gas-phase formation of Ir(C2H5)F5 and Al(C2H5)2F from IrF6 and Al(C2H5)3 via ligand exchange
functional: ωB97X-D3(BJ)
Ir-F distance (reacting bond in the first reactant): 1.83 Å
Ir-F Mayer bond order (reacting bond in the first reactant): 0.96
Hirshfeld charge on the Ir in the first reactant: 0.87 e
Al-C distance (reacting bond in the second reactant): 1.96 Å
Al-C Mayer bond order (reacting bond in the second reactant): 1.03
Hirshfeld charge on the Al in the second reactant: 0.57 e

near-interfacial V_O defect with one F atom added, a-SiO2 on a-InGaZnO4, 6.4 Å from interface 1 on the amorphous InGaZnO4 side
functional: HISS
remark: one site in one model; a nearby site is lower; a lower state of another sort isn't counted; a lower structure may be missing; not checked against measurements
binding energy (positive if bound) relative to a free F atom (Fermi level at the VBM of amorphous InGaZnO4): 2.44 eV
binding energy (positive if bound) relative to a free F atom (Fermi level at mid-gap of amorphous InGaZnO4): 4.22 eV

gas-phase dissociative electron attachment e⁻ + BH2(SMe) → BH2 + SMe⁻
functional: ωB97M-V//ωB97X-D3(BJ)
remark: not checked against measurements
thermochemical threshold energy at 0 K: 3.01 eV

Ge-O bond breaking by OH⁻(aq) in GeO2 modeled as a GeCl(OH)2-OGeH3 cluster, 3 extra explicit H2O, [etchant] = 1 M, associative alternative to the lowest pathway found
functional: r2SCAN-D4/SMD//B3LYP-D4
remark: this method missed its lab check
Gibbs energy barrier at 25 °C (largest rise from the reactants or any minimum reached first): 51.7 kJ/mol

silicon, substitutional zinc adjacent to substitutional germanium, charge -1, spin 1/2, about Cs symmetry, nucleus: Zn with 3 Si at 2.35 Å and 1 Ge at 2.55 Å, part of the defect, 2.55 Å from the atom with the most spin
functional: PBEsol on HSE06 geometries
remark: sensitive to the k-mesh; the isotropic part lacks core polarization
isotropic ⁶⁷Zn hyperfine coupling a: 1.69 MHz
axial ⁶⁷Zn hyperfine coupling b (A∥ = a + 2b): 7.34 MHz

F occupying the oxygen site in amorphous 4:2:3 In-Ga-Zn oxide, O site coordinated by one Ga (1.88 Å), two Zn (2.05, 2.06 Å) and one In (2.41 Å) in the pristine host, Fermi level at CBM, relative to ½F2 and ½O2
functional: r2SCAN
remark: a learned potential made the glass; not checked against measurements; one site in one model
formation energy (charge +1): -0.66 eV

orthorhombic yttrium monosilicide (space group Cmcm, No. 63), yttrium–silicon divacancy
functional: PBEsol
remark: the same calculation in r2SCAN missed its lab check on diffusion in compounds
effective formation energy (stoichiometric crystal at 300 °C): 3.79 eV

gas-phase reaction Rh(iPr-amd)(CO)2 → Rh(CO)2 + iPr-amd, iPr-amd: N,N'-diisopropylacetamidinato
functional: ωB97M(2)//PBE0-D3(BJ)
remark: not checked against measurements; far from the other functionals
bond dissociation enthalpy at 298 K: 420.8 kJ/mol